| Formula | Space group | System | measured | Theory | Remark | Result |
|---|---|---|---|---|---|---|
| Hf3TiN4 | Pm-3m | V substituting for Ti, 1 in 4 | - | DFT-PBEsol | - | DOS near E_F (about ±0.4 eV) 0.373 states/eV per atom; spin polarization near E_F 5.13 %; total spin moment per cell 1.513 μB; max. atomic spin moment m_s 1.484 μB |
| Hf2TiS6 | - | sheet | - | DFT-HSE06 | - | computed largest E_g near the Fermi energy 1.464 eV; computed electronic gap between occupied and empty levels 1.464 eV |
| Ti₃MoSi₂C₆ | C2 | - | - | r2SCAN+D3(BJ) | - | DOS near E_F (about ±0.4 eV) 0.433 states/eV per atom |
| MnFeCl₄ | C2/m | 2D form, layer count 1 | - | rev-vdW-DF2 | - | computed energy gap 0.0 eV |
| trigonal Te | - | (0001) surface, 21.8 Å thick layer | - | DFT (LDA) | - | γ_surf 0.5 J/m^2 |
| Pt2Al3 | P-3m1 | Ga substituting for Al (11-fold site), 1 in 18 | - | DFT-PBEsol | - | substitution energy 0.6 eV |
| ZrO₂ | Pca2₁ | hafnium substitutional on zirconium, sublattice concentration 1/8 | ZrO2 (phase not stated): band gap = 5.8 eV (gate oxide) | HSE06@PBE | - | computed largest E_g near the Fermi energy 5.916 eV; computed electronic gap between occupied and empty levels 5.916 eV |
| WGeSi | I4mm | (100) surface, 8.1 Å thick layer | - | DFT-PBEsol | - | work function 4.9 eV |
| ordered AlAs₀.₂₅Sb₀.₇₅ | Pmm2 | - | - | PBEsol+SOC | - | computed energy gap 0.6 eV |
| Zr2SnPtSe8 | - | sheet | - | DFT-HSE06 | - | EA 4.9 eV |
| RuIr | P4/mmm | (110) surface, 5.7 Å thick layer | - | WC | doubtful: it includes the strain energy of another functional's geometry | γ_surf 3.5 J/m^2 |
| Ta3NbN4 | C2 | - | - | RPBE | - | formation energy -1.0 eV per atom |
| Cd₃ZnS₂Te₂ | Cmm2 | - | - | PBE+D4 | - | formation energy -0.5 eV per atom |
| HfWO₄ | P2₁ | - | - | DFT-PBEsol | - | a 5.027 angstrom; b-axis lattice constant 4.996 angstrom; unit-cell edge length c 5.263 angstrom; D_calc 10.97 g cm⁻³; avg. NN distance r_NN 2.047 angstrom; cell angle beta (conventional cell) 102.4 ° |
| Li₆CaCl₈ | Fm3̄m | lead substitutional on lithium, sublattice concentration 1/12 | - | optB88-vdW | - | total spin moment per cell 1 μB; max. atomic spin moment m_s 0.546 μB |
| zinc-blende AlP | F-43m | (110) surface, 5.8 Å film | - | DFT-PBE | - | avg. NN distance r_NN 2.353 angstrom; extent of the slab's atomic coordinates along the surface normal 4.257 angstrom; minimum interatomic distance 2.334 angstrom |
| Ba₂AlNbO₆ | P4/mmm | - | - | rSCAN | doubtful | m_e* 0.45 m_0 |
| InScZnO4 | R3m | Al substituting for In, 1 in 4 | - | r2SCAN+D3(BJ)-ATM | - | substitution energy -2.2 eV |
| Ni₃Fe | Pmmn | (100) surface, 8.0 Å thick layer | - | DFT-r2SCAN | - | DOS near E_F (about ±0.2 eV) 0.794 states/eV per atom; spin polarization near E_F -66.37 %; max. atomic spin moment m_s 3.156 μB |
| AgHF₂ | R3̄m | (112̄0) surface, 7.4 Å thick layer | - | DFT-PBEsol | - | extent of the slab's atomic coordinates along the surface normal 5.533 angstrom; minimum interatomic distance 1.142 angstrom |
| MgFeF₄ | Cmmm | - | - | DFT-PBEsol | - | formation energy -2.7 eV per atom |
| Ta₂PdSe₆ | C2/m | 2D form, 2-layer | - | r2SCAN+D3(BJ) | - | cleaving energy 0.4 J/m^2 |
| Pt₂AgZn | P4/mmm | magnesium substitutional on silver, sublattice concentration 1/8 | - | DFT-PBE | - | a 2.866 angstrom; unit-cell edge length c 7.571 angstrom; average distance from the dopant site to its 12 nearest neighbors 2.872 angstrom; relative change in volume per atom -0.243 % |
| MoSeTe | R3m | 2D form, 3-layer | - | HSE06@PBE | doubtful | ionization energy 5.6 eV |
| θ-Al₂O₃ | - | (100) surface, 17.4 Å thick layer | Al2O3 (phase not stated): mean surface energy = 0.905 J/m² (polycrystal) | SevenNet-0 (machine-learned potential) | - | γ_surf 0.6 J/m^2 |
| TiSSe | P3m1 | - | - | PBE+D3(BJ) | - | DOS near E_F (about ±0.2 eV) 0.253 states/eV per atom; average band velocity magnitude at E_F 3.674 10⁵ m/s |
| S | Cmmm | (001) surface, 10.3 Å thick layer | S (Fddd): work function = 5.4 eV | DFT-PBE | - | work function 6.0 eV |
| FeNiGeSi | P2₁ | - | - | SevenNet-0 (machine-learned potential) | - | isotropic shear modulus μ (Hill approximation) 41.36 GPa; polycrystalline Young's modulus (Hill) 113.6 GPa; Poisson's ratio (Hill) 0.373; v_L (polycrystal) 5.229 km/s; transverse elastic wave velocity in the polycrystal 2.350 km/s; θ_D^el 345.3 K |
| NaGaTe₂ | I4̄2d | - | - | DFT-PBEsol | - | mean atomic volume 33 Å^3/atom |
| ordered Mo₀.₅W₀.₅Se₂ | P3̄m1 | neutral selenium-on-molybdenum antisite, pure-element reservoirs, 36-atom supercell | - | PBE+D3(BJ) | - | E_form 4.9 eV |
| Cu₂Al₃ | I4/mmm | silicon substitutional on aluminum (next to 8 Al and 4 Cu), sublattice concentration 1/15 | - | DFT-PBEsol | - | DOS near E_F (about ±0.4 eV) 0.323 states/eV per atom |
| Al₆InGeP₆As₂ | P1 | close dopant pair | - | DFT-PBE | - | a 7.995 angstrom; b-axis lattice constant 8.033 angstrom; unit-cell edge length c 11.82 angstrom; d_min(Ge–Ge) 3.879 angstrom |